Within r2SCAN ΔSCF on r2SCAN+rVV10 geometries, a Mo atom (bonded to 6 F, and to O of the surface) of intact adsorbed MoF6 on bare wurtzite ZnO(10-10) (coverage 0.75 per nm²) (remark: not checked against measurements; at best metastable, as a reacted form is lower; a bond of the surface opens; less sure for a transition metal in a compound) is found to have a Mo 3d5/2 XPS shift due to initial-state effects, relative to Mo with 6 bonded F neighbors in MoF₆ vapor of -1.66 eV.